| Formula | Symmetry | Case | Theory | Remark | Result |
|---|---|---|---|---|---|
| Ni3P-type Ta3Ge | - | r2SCAN structure | HSE06 + Boltzmann transport with a constant mean free path | not checked against measurements | transverse orbital magnetoresistance Δρ/ρ at Bλ = 100 T nm (averaged over three axes) 4.5 %; transverse orbital magnetoresistance Δρ/ρ at Bλ = 1000 T nm (averaged over three axes) 120 %; orbital contribution to the longitudinal magnetoresistance at Bλ = 100 T nm, averaged over x, y and z 1.4 %; orbital contribution to the longitudinal magnetoresistance at Bλ = 1000 T nm, averaged over x, y and z 23 % |
| MoO2Cl2* → MoOCl2* + O* on Mo(110) precovered with 14.3 Zn/nm² | - | 1.12 nm² cell | harmonic transition-state theory on rev-vdW-DF2 | this method missed its lab check on clean surfaces' barriers; may be too fast, as any rise to the separated fragments isn't counted | base-10 logarithm of the forward reaction rate constant in s⁻¹ at 200 °C -1.6; base-10 logarithm of the forward reaction rate constant in s⁻¹ at 300 °C 0.9; base-10 logarithm of the forward reaction rate constant in s⁻¹ at 400 °C 2.6; reactive sticking coefficient at 300 °C (log10) -5.4 |
| amorphous In-Ga-Zn-O (In:Ga:Zn = 2:1:2) | - | Zn atom (bonded to 3 O; to 4 O without the defect; 2.55 Å from the defect) at an O vacancy holding one H (charge +1; as H on metal; the missing O was bonded to 2 In and 2 Zn; nearest metals In at 2.1 Å, In at 2.3 Å, Zn at 2.5 Å, Zn at 3.1 Å and In at 3.7 Å) | DFT-r2SCAN | not checked against measurements; a learned potential made the glass; without the cell's charged background, about 0.2 eV higher per unit of positive charge; with the core hole its sign may differ | initial-state zinc 1s core-electron binding energy minus its mean value in the film without defects 0.76 eV; initial-state contribution to the Zn 1s binding energy shift, referenced to the same atom with no defect present 0.71 eV |
| alpha-alumina | No. 167 | Ge dopant on an Al site, charge -3, Ge relaxed off the site, no free-carrier scattering, averaged over directions | PBEsol (partly with r2SCAN force constants) + T-matrix and Boltzmann transport | the same calculation in r2SCAN missed its lab check on dopants that give free carriers; the defect's scattering is probably a little low; may not be converged in the phonon mesh | lattice heat conductivity for 1 × 10¹⁷ defects per cubic centimetre at 300 K 36.4 W/(m·K); kL (300 K, defect conc. 1e18 cm⁻³) 36.0 W/(m·K); phonon contribution to the thermal conductivity at 300 K with 1 × 10¹⁹ defects per cm³ 32.9 W/(m·K); κL at 300 K with 1 × 10²⁰ defects/cm³ 20.9 W/(m·K); κph (T = 300 K, n_def = 1 × 10²¹ cm⁻³) 8.31 W/(m·K) |